ZnPr2Si (space group P4/mmm)
functional: r2SCAN
remark: doubtful
density of states within about 0.2 eV of the Fermi level: 1.071 states/eV per atom